DFT results

r²SCAN gives BiCs2F6Rb (space group Fm-3m) a m_e* (DOS) of 4.1 m0, an effective density of states for electrons at room temperature of 2.1e+20 cm^-3, a ΔE to next CB of 0.31 eV, a m_h of 2.3 m0, a density of states effective mass of holes of 5.0 m0 and an effective density of states at the valence band edge at room temperature of 2.8e+20 cm^-3.
r2SCAN+rVV10 predicts that BrSe2Tl5 (space group I4/mcm) has a m_e* (DOS) of 0.24 m0, an effective density of states for electrons at room temperature of 2.9e+18 cm^-3, a ΔE to next CB of 0.41 eV, a m_h of 0.26 m0, a density of states effective mass of holes of 0.27 m0 and an effective density of states at the valence band edge at room temperature of 3.6e+18 cm^-3.
r2SCAN+U predicts that CoLaO6RuSr (space group Pc) has a m_e* (DOS) of 11 m0, an effective density of states for electrons at room temperature of 9.5e+20 cm^-3, a splitting between the lowest CB and the next like-spin CB of 0.00 eV, a m_h of 5.1 m0, a density of states effective mass of holes of 6.9 m0 and an effective density of states at the valence band edge at room temperature of 4.5e+20 cm^-3.
r²SCAN gives IrP3Si3 (space group P21) a m_e* (DOS) of 1.8 m0, an effective density of states for electrons at room temperature of 6.1e+19 cm^-3, a ΔE to next CB of 0.00 eV, a m_h of 0.85 m0, a density of states effective mass of holes of 2.4 m0 and an effective density of states at the valence band edge at room temperature of 9.5e+19 cm^-3.